Computed values

We ran GGA-PBE on Si4GeC3 [P-43m] and found that its lattice constant a is 4.698 Å. When Si substituting for Sb (site 1 of 4) in Al3AsSb2 [P3m1] (1 in 12) is calculated with r²SCAN (remark: doubtful), the net spin moment of the cell is 0.130 μB and the largest spin moment on one atom is 0.020 μB. When zinc-site gallium in zincblende zinc(II) selenide (on 1 of 16 sublattice sites) is calculated with GGA-PBEsol, the lattice constant a is 5.669 Å, the mean distance from the doped site to its 4 nearest neighbours is 2.555 Å and the change in volume per atom is 1.574 %. We ran GGA-PBEsol on O2SrZr(11-20) surface [R3m, No. 160] (slab thickness = 3.6 Å) and found that its work function is 2.46 eV. We ran PET-OMat-S (machine-learned potential) on a neutral As vacancy in In3GaP3As [R3m] (32-atom cell, from the pure elements) and found that its defect formation energy is 1.86 eV. When nickel-site copper (site 4 of 5) in CoFe8Ni7 [P2/m, No. 10] (doped with 7.14% copper) is calculated with r²SCAN, the density of states within about 0.4 eV of the Fermi level is 0.620 states/eV per atom, the spin polarisation near the Fermi level is -56.45 %, the net spin moment of the cell is 56.5 μB and the largest spin moment on one atom is 2.897 μB. When Ge2Li2O6Zn [P2, No. 3] is calculated with GGA-PBE, the lattice constant a is 5.469 Å, the lattice constant b is 6.080 Å, the lattice constant c is 5.524 Å, the density is 3.315 g/cm³, the mean distance to the nearest neighbour is 1.815 Å and the β of the conventional cell is 119.1 °. When ditantalum silicide(101) surface [I4/mcm, No. 140] (slab thickness = 7.8 Å) is calculated with GGA-PBE, the work function is 3.75 eV. When BeSiZr [P6_3/mmc, No. 194] is calculated with GGA-PBEsol, the lattice constant a is 3.720 Å and the lattice constant c is 7.131 Å. In the lab, BeSiZr (P63/mmc) shows a = 3.71, c = 7.19 Å (filled NiAs type, X-ray diffraction). When TiTaAl6 [Cmmm] is calculated with r²SCAN, the lattice constant a is 5.409 Å, the lattice constant b is 8.551 Å and the lattice constant c is 5.409 Å. We ran r²SCAN on Te substituting for As in K2Mg2SbAs [C2/c] (1 in 4) (remark: doubtful) and found that its substitution energy is 0.67 eV. We ran WC on a neutral zinc monovacancy (site 2 of 4) in Cd2Se3Te3Zn4 [P3m1, No. 156] (36-atom cell, chemical potentials of the pure elements) (remark: doubtful: it includes the strain energy of another functional's geometry) and found that its defect formation energy is 1.96 eV. When a neutral O vacancy (site 1 of 6) in Hf3ZrO8 [Amm2] (24-atom cell, from the pure elements) is calculated with r²SCAN, the defect formation energy is 6.54 eV. When S2Se2TaTi [C2/m, No. 12] is calculated with PBE+D3(BJ), the energy of formation is -1.14 eV/atom. We ran GGA-PBE on B2NP(11-20) surface [R3m, No. 160] (slab thickness = 7.3 Å) and found that its mean distance to the nearest neighbour is 1.636 Å, its distance between the film's outermost nuclei is 6.639 Å and its shortest distance between two atoms is 1.480 Å. When potassium metasilicate [Cmcm, No. 63] is calculated with DFT-LDA, the mean electron mass is 0.43 m_e. We ran DFT-LDA on AgLiNbTaTe6 [Cm, No. 8] and found that its density of states within about 0.4 eV of the Fermi level is 0.253 states/eV per atom. We ran GGA-PBE on NiPtV(010) surface [Imm2, No. 44] (slab thickness = 3.7 Å) and found that its density of states within about 0.2 eV of the Fermi level is 2.135 states/eV per atom. We ran DFT-LDA on mercuric sulfide(10-10) surface [P6_3mc, No. 186] (slab thickness = 3.7 Å) and found that its ionization energy is 5.59 eV. As measured, HgS (phase not stated) has an ionisation energy of 5.9 eV (photoelectric threshold). We ran BLYP+D3 on a neutral Ge vacancy in β-Ge3N4 [P63/m] (28-atom cell) and found that its net spin moment of the cell is 4 μB and its largest spin moment on one atom is 0.883 μB. We ran DFT-LDA on B2CoFe3(110) surface [Fmm2, No. 42] (slab thickness = 5.3 Å) and found that its net moment is 1.08 μB/atom. When a sheet of In6Te2SSe3 is calculated with HSE06@PBE (remark: doubtful), the electron affinity is 4.11 eV. When CTiZr [R3m, No. 160] is calculated with PET-OMAD-S (machine-learned potential), the energy of formation is -0.66 eV/atom. We ran PBE+D3(BJ) on AuCdMg2(110) surface [Fm-3m, No. 225] (slab thickness = 4.7 Å) (remark: doubtful: it includes the strain energy of another functional's geometry) and found that its surface energy is 1.05 J/m2.